At the PBE0-D3(BJ) on r2SCAN+rVV10 geometries level, the reaction Si-O + NH3 → Si-NH2 + H-O of one molecule with one Si-O bond in a-ZrSiO4 (lowest found in a search over such bonds) (remark: barely checked against measurements; a learned potential made the glass; probably about 0.2 eV too low, to judge by coupled cluster on molecules; the search is unsure in glasses with a metal; a higher saddle may lie on the way) shows a ΔE‡ (relative to the separated gas molecule and glass) of 0.01 eV.
According to r2SCAN+rVV10, the etch step (*NH)(*O)SiF2 + HF(g) + NH3(g) → (*NH)SiF3 + *OH + NH3(g) (HF breaking the Si-O back bond, with NH3 as the proton's relay; once the site has reacted with 1 HF) on amorphous Si2N2O surface with 1.7 NH2/nm², 3.4 OH/nm² and 3.4 NH/nm² (at the Si that starts bonded to F at 1.58, F at 1.60, O at 1.62 and N at 1.68 Å, whose 1.62 Å bond breaks, 1.18 nm² cell) (remark: this method missed its lab check on barriers; a higher saddle may lie on the way; its edge-sharing tetrahedra may be unusually reactive; one patch of a glass that a learned potential made; one site of one small amorphous model; the surface is metastable, as it has a lower form) has an energy of the transition state with respect to the infinitely separated reactants of 0.04 eV and a backward activation energy E_a,b (adsorbed products as reference) of 0.81 eV.
At the HSE06-D3(BJ)//r2SCAN+rVV10 level, the reaction N-H* + Mn(EtCp)2 → N-Mn(EtCp)* + EtCpH (first ligand exchange) on β-Si3N4(0001), surface coverage 6.0 NH2 nm⁻² and 6.0 NH nm⁻² (1.50 nm² cell) (remark: r2SCAN+rVV10 missed its lab check on barriers; a higher saddle may lie on the way; a spin crossing wasn't calculated; the gas's spin state is unsure) shows an E_TS − E(separated reactants) of 0.19 eV.
According to rev-vdW-DF2 on r2SCAN+rVV10 geometries, the reaction Al-O + NH3 → Al-NH2 + H-O of one molecule with one Al-O bond in a-Al3O3N (at one 1.98 Å bond picked for a low transition state, with the attacked Al bonded to 4 O and 1 N, and the leaving O to 3 Al at angles of 89° and 138° to the bond) (remark: barely checked against measurements; a learned potential made the glass; other bonds change too; probably about 0.2 eV too low, to judge by coupled cluster on molecules; the search is unsure in glasses with a metal; the attacked bond doesn't fully break; a higher saddle may lie on the way) has a ΔE‡ (relative to the separated gas molecule and glass) of 1.30 eV.
At the PBE0-D3(BJ) on r2SCAN+rVV10 geometries level, the reaction Ti-O + NH3 → Ti-NH2 + H-O of one molecule with one Ti-O bond in a-TiSi2O6 (at one 1.82 Å bond picked for a low transition state, with the attacked Ti bonded to 6 O, and the leaving O to 1 Si and 1 Ti at an angle of 140° to the bond) (remark: barely checked against measurements; a learned potential made the glass; other bonds change too; probably about 0.2 eV too low, to judge by coupled cluster on molecules; the search is unsure in glasses with a metal; the attacked bond doesn't fully break) shows a ΔE‡ (relative to the separated gas molecule and glass) of 0.12 eV.
According to rev-vdW-DF2 on r2SCAN+rVV10 geometries, the reaction Si-O + HBr → Si-Br + H-O of one molecule with one Si-O bond in hydrogen-free a-SiOC containing 9 at.% carbon (Si42C10O64 cell) (at one 1.66 Å bond picked as typical, with the attacked Si bonded to 3 O and 1 C, and the leaving O to 2 Si at an angle of 129° to the bond) (remark: barely checked against measurements; the glass is a bond-switching model; probably about 0.2 eV too low, to judge by coupled cluster on molecules; the attacked bond doesn't fully break) has a ΔE‡ (relative to the separated gas molecule and glass) of 1.72 eV and an activation energy relative to the molecule's lowest-energy state next to the bond of 2.08 eV.
According to PBE0-D3(BJ) on r2SCAN+rVV10 geometries, the reaction B-O + H2S → B-SH + H-O of one molecule with one B-O bond in borophosphosilicate glass with three B and two P to 14 Si (modelled as Si28B6P4O75) (lowest found in a search over such bonds) (remark: barely checked against measurements; the glass is a bond-switching model; probably about 0.2 eV too low, to judge by coupled cluster on molecules; the attacked bond doesn't fully break; a higher saddle may lie on the way) has a ΔE‡ (relative to the separated gas molecule and glass) of 1.00 eV.
At the r2SCAN on r2SCAN+rVV10 geometries level, the reaction Si-N + HBr → Si-Br + H-N of one molecule with one Si-N bond in non-crystalline SiOCN with 11 atom % H (represented by Si40O40N18C10H14) (at one 1.78 Å bond picked as typical, with the attacked Si bonded to 1 O, 2 N and 1 C, and the leaving N to 3 Si at angles of 109° and 126° to the bond) (remark: barely checked against measurements; the glass is a bond-switching model; probably about 0.2 eV too low, to judge by coupled cluster on molecules; the attacked bond doesn't fully break) shows a ΔE‡ (relative to the separated gas molecule and glass) of 1.71 eV and an activation energy relative to the molecule's lowest-energy state next to the bond of 1.99 eV.
According to r2SCAN+rVV10, the reaction Mg-O + NH3 → Mg-NH2 + H-O of one molecule with one Mg-O bond in amorphous CaMgSi2O6 (lowest found in a search over such bonds) (remark: barely checked against measurements; a learned potential made the glass; probably about 0.2 eV too low, to judge by coupled cluster on molecules; the search is unsure in glasses with a metal; not counting bonds whose product is barely a minimum) has a ΔE‡ (relative to the separated gas molecule and glass) of 0.81 eV.
At the PBE0-D3(BJ) on r2SCAN+rVV10 geometries level, the reaction Si-Si + H2S → Si-SH + H-Si of one molecule with one Si-Si bond in hydrogenated amorphous silicon (a-Si:H) containing 10% hydrogen (H12Si108 supercell) (at one 2.41 Å bond picked as typical, with the attacked Si bonded to 4 Si, and the leaving Si to 4 Si at angles of 90°, 107° and 118° to the bond) (remark: barely checked against measurements; a learned potential made the glass; some cells of the glass have a lower form; probably about 0.2 eV too low, to judge by coupled cluster on molecules) shows a ΔE‡ (relative to the separated gas molecule and glass) of 1.32 eV.
According to PBE0-D3(BJ) on r2SCAN+rVV10 geometries, the reaction Si-O + H2 → Si-H + H-O of one molecule with one Si-O bond in low-density amorphous SiO2 (at one 1.63 Å bond picked for a low transition state, with the attacked Si bonded to 4 O, and the leaving O to 2 Si at an angle of 125° to the bond) (remark: barely checked against measurements; the glass is a bond-switching model; probably about 0.2 eV too low, to judge by coupled cluster on molecules) has a ΔE‡ (relative to the separated gas molecule and glass) of 1.94 eV and an activation energy relative to the molecule's lowest-energy state next to the bond of 2.06 eV.
According to PBE0-D3(BJ) on r2SCAN+rVV10 geometries, the reaction Si-Si + HCl → Si-Cl + H-Si of one molecule with one Si-Si bond in Si44O66 model of amorphous SiOₓ with x = 1.5 (at one 2.38 Å bond picked for a low transition state, with the attacked Si bonded to 3 O and 1 Si, and the leaving Si to 2 O and 2 Si at angles of 108°, 108° and 115° to the bond) (remark: barely checked against measurements; the glass is a bond-switching model; other bonds change too; probably about 0.2 eV too low, to judge by coupled cluster on molecules; the highest of 2 saddles) has a ΔE‡ (relative to the separated gas molecule and glass) of 0.94 eV and an activation energy relative to the molecule's lowest-energy state next to the bond of 1.31 eV.
According to r2SCAN on r2SCAN+rVV10 geometries, the reaction Si-O + H2S → Si-SH + H-O of one molecule with one Si-O bond in OH-containing amorphous SiO2 (OH/Si molar ratio 1/6, cell composition Si36O75H6) (at one 1.61 Å bond picked for a low product, with the attacked Si bonded to 4 O, and the leaving O to 2 Si at an angle of 141° to the bond) (remark: barely checked against measurements; the glass is a bond-switching model; probably about 0.2 eV too low, to judge by coupled cluster on molecules) has a ΔE‡ (relative to the separated gas molecule and glass) of 1.89 eV and an activation energy relative to the molecule's lowest-energy state next to the bond of 1.87 eV.
According to rev-vdW-DF2//r2SCAN+rVV10, the etch step (*Ge)(*Si)GeCl2 + Cl(g) → (*Ge)GeCl3 + *Si• (Cl• breaking the Ge-Si back bond, from the Ge side; once the site has reacted with 1 Cl2) on Si0.5Ge0.5(100)-(2×1), with one Cl on each dimer atom (at a site where one Ge atom starts bonded to Cl at 2.18, Cl at 2.27, Si at 2.44, Ge at 2.53 Å, 1.22 nm² cell) (remark: r2SCAN+rVV10 missed its lab check on barriers; includes the strain of a crowded layer; one random arrangement of the alloy; semilocal DFT tends to lower or remove radicals' barriers; the path was followed in a higher electronic state; the saddle may be that of another motion; without the halogen atom's spin-orbit coupling) has an E_TS − E_separated reactants of -0.19 eV.
According to PBE0-D3(BJ) on r2SCAN+rVV10 geometries, the reaction B-N + H2S → B-SH + H-N of one molecule with one B-N bond in sp²-hybridized amorphous BN (at one 1.48 Å bond picked for a low transition state and for a low product, with the attacked B bonded to 3 N, and the leaving N to 3 B at angles of 102° and 143° to the bond) (remark: barely checked against measurements; the glass is a bond-switching model; probably about 0.2 eV too low, to judge by coupled cluster on molecules; the highest of 2 saddles) has a ΔE‡ (relative to the separated gas molecule and glass) of 0.09 eV and an activation energy relative to the molecule's lowest-energy state next to the bond of 0.59 eV.
According to r2SCAN on r2SCAN+rVV10 geometries, the reaction Si-O + HBr → Si-Br + H-O of one molecule with one Si-O bond in amorphous Si4O5N2 (at one 1.62 Å bond picked for a low transition state, with the attacked Si bonded to 2 O and 2 N, and the leaving O to 2 Si at an angle of 132° to the bond) (remark: barely checked against measurements; a learned potential made the glass; probably about 0.2 eV too low, to judge by coupled cluster on molecules; the attacked bond doesn't fully break) has a ΔE‡ (relative to the separated gas molecule and glass) of 0.87 eV and an activation energy relative to the molecule's lowest-energy state next to the bond of 0.94 eV.
According to rev-vdW-DF2 on r2SCAN+rVV10 geometries, the reaction Si-Si + CH3OH → Si-OCH3 + H-Si of one molecule with one Si-Si bond in hydrogenated amorphous silicon carbide (SiC:H) with 42% H (modelled as Si40C44H60) (lowest found in a search over such bonds) (remark: barely checked against measurements; the glass is a bond-switching model; probably about 0.2 eV too low, to judge by coupled cluster on molecules) has a ΔE‡ (relative to the separated gas molecule and glass) of 1.22 eV.
According to r2SCAN on r2SCAN+rVV10 geometries, the reaction Nb-O + H2 → Nb-H + H-O of one molecule with one Nb-O bond in a-Nb2O5 (at one 1.88 Å bond picked for a low transition state and for a low product, with the attacked Nb bonded to 5 O, and the leaving O to 2 Nb at an angle of 99° to the bond) (remark: barely checked against measurements; a learned potential made the glass; probably about 0.2 eV too low, to judge by coupled cluster on molecules; the search is unsure in glasses with a metal; reducing the cations instead may be far more favourable; the attacked bond doesn't fully break) has a ΔE‡ (relative to the separated gas molecule and glass) of 1.10 eV and an activation energy relative to the molecule's lowest-energy state next to the bond of 0.50 eV.
According to rev-vdW-DF2//r2SCAN+rVV10, the reaction WCl5 → WCl4* + Cl* (dissociative adsorption) on bare Co(0001) (0.84 nm² cell) (remark: r2SCAN+rVV10 missed its lab check on barriers) has an E_TS − E(separated reactants) of -3.65 eV.
According to r2SCAN on r2SCAN+rVV10 geometries, the reaction Si-O + NH3 → Si-NH2 + H-O of one molecule with one Si-O bond in a-HfSiO4 (at one 1.59 Å bond picked as typical, with the attacked Si bonded to 4 O, and the leaving O to 1 Si and 1 Hf at an angle of 157° to the bond) (remark: barely checked against measurements; a learned potential made the glass; probably about 0.2 eV too low, to judge by coupled cluster on molecules; the search is unsure in glasses with a metal; the attacked bond doesn't fully break; a higher saddle may lie on the way) has a ΔE‡ (relative to the separated gas molecule and glass) of 1.82 eV.
At the PBE0-D3(BJ) on r2SCAN+rVV10 geometries level, the reaction La-O + CH3OH → La-OCH3 + H-O of one molecule with one La-O bond in a-La2Si2O7 (lowest found in a search over such bonds) (remark: barely checked against measurements; a learned potential made the glass; probably about 0.2 eV too low, to judge by coupled cluster on molecules; the search is unsure in glasses with a metal; the molecule may have easier ways to react) shows a ΔE‡ (relative to the separated gas molecule and glass) of -0.55 eV.
At the r2SCAN on r2SCAN+rVV10 geometries level, the reaction Al-O + NH3 → Al-NH2 + H-O of one molecule with one Al-O bond in a-LaAlO3 (at one 1.78 Å bond picked for a low transition state, with the attacked Al bonded to 4 O, and the leaving O to 2 Al and 2 La at angles of 99°, 109° and 136° to the bond) (remark: barely checked against measurements; a learned potential made the glass; other bonds change too; probably about 0.2 eV too low, to judge by coupled cluster on molecules; the search is unsure in glasses with a metal; includes a lasting rearrangement of the glass) shows a ΔE‡ (relative to the separated gas molecule and glass) of 0.77 eV.
At the rev-vdW-DF2 on r2SCAN+rVV10 geometries level, the reaction Y-O + NH3 → Y-NH2 + H-O of one molecule with one Y-O bond in a-Y2Si2O7 (lowest found in a search over such bonds) (remark: barely checked against measurements; a learned potential made the glass; probably about 0.2 eV too low, to judge by coupled cluster on molecules; the search is unsure in glasses with a metal; the attacked bond doesn't fully break) shows a ΔE‡ (relative to the separated gas molecule and glass) of 0.15 eV.
At the r2SCAN+rVV10 level, the etch step (*Si)2(*SiH)Si(NH2) + HCl(g) → (*Si)2(*SiH)SiCl + NH3(g) (HCl replacing NH2) on (100) face of silicon in the 2×1 reconstruction, with each dimer passivated by one NH2 and one H and NH2 confined to one side of the row (1.18 nm² cell) (remark: this method missed its lab check on barriers; a higher saddle may lie on the way; the saddle covers only a later part of the step) shows an energy of the transition state with respect to the infinitely separated reactants of -0.48 eV.